DFT results

r2SCAN gives spinel Y2MgSe4 (remark: doubtful: it includes the strain energy of another functional's geometry) a formation energy of -2.00 eV/atom.
vdW-DF-C09 gives LaYO3 in C2/m (remark: doubtful: it includes the strain energy of another functional's geometry) a formation energy of -3.76 eV/atom.